| Formula | System | Functional | Remark | Vertical distance between the facing atomic planes of TaN and the TiSi2 below it [Å] | Nearest-neighbor Si-N distance (shortest) across the lower TaN/TiSi2 interface [Å] | Nearest-neighbor Si-Ta distance (shortest) across the lower TaN/TiSi2 interface [Å] | Nearest-neighbor Ti-N distance (shortest) across the lower TaN/TiSi2 interface [Å] | Nearest-neighbor Ti-Ta distance (shortest) across the lower TaN/TiSi2 interface [Å] |
|---|---|---|---|---|---|---|---|---|
| Ti-terminated C49 TiSi2(010) / 7 atomic planes of Ta-terminated rock-salt TaN(111) / Ti-terminated C49 TiSi2(010) junction | stacking sequence from the bottom, 8:12:8 surface-cell match, coherency strain at most 2.9%, relative azimuthal rotation of close-packed rows between neighbours 11° then 11° | DFT (r2SCAN) | an idealized interface | 2.25 | 3.31 | 2.61 | 3.69 | 2.67 |